First-principles data

With LAK on r2SCAN geometries, we obtain for an O atom (bonded to 2 In and 1 Ga; 2.89 Å from the defect) at an O vacancy holding two H (charge +2; as one H on metal and a hydroxyl; the missing O was bonded to 2 In and 1 Zn; nearest metals In at 2.1 Å, Zn at 2.1 Å, In at 2.2 Å, Ga at 2.9 Å and Zn at 3.4 Å) in amorphous InGaZnO4 (cooled at 3 K/ps) (remark: such values missed their lab check; a learned potential made the glass) a NQCC C_Q for ¹⁷O of 4.51 MHz.